orthorhombic LiNiPaO₄ in Imma / r²SCAN+U / modulus of the Ni atomic spin moment with SO coupling 1.68 Bohr magnetons
tetragonal FeRhIr₂ in P4/mmm / DFT (r2SCAN) / modulus of the Fe atomic spin moment with SO coupling 2.99 Bohr magnetons / modulus of the Rh atomic spin moment with SO coupling 0.29 Bohr magnetons
orthorhombic CeV₂O₆(IO₃) in Pbcm / DFT (r2SCAN) / modulus of the Ce atomic spin moment with SO coupling 0.82 Bohr magnetons
BaCm2F8 in C2/m / DFT (r2SCAN) / magnitude of the Cm spin magnetic moment with spin-orbit coupling 6.26 Bohr magnetons